Crystal, Symmetry, Case, Method, Result
α-aluminium oxide, "R-3c, No. 167", "Hf–vacancy defect pair (Hf_Al–V_Al), charge -3, spin 1/2, about C1 symmetry, nucleus: Al with 6 O at 1.83 to 1.99 Å, 2.92 Å from the atom with the most spin", r2SCAN on HSE06 geometries, ²⁷Al CQ 2.36 MHz; spin-up minus spin-down electron count in the atom's Voronoi cell 0.008 electrons
wurtzite aluminum nitride, "P63mc, No. 186", "Cd replacing Al, charge +1, spin 1, about C1 symmetry, nucleus: Al with 4 N at 1.88 to 1.90 Å, 1.9 Å from the atom with the most spin, mean of 2 alike", HSE06, ²⁷Al CQ 4.60 MHz; nuclear quadrupole coupling asymmetry η 0.03; spin-up minus spin-down electron count in the atom's Voronoi cell -0.003 electrons; s-orbital spin population in the atom's PAW sphere -0.002 electrons; p-projected spin magnetization within the atom's PAW sphere -0.004 electrons; atomic d spin population ρd (PAW sphere) 0.003 electrons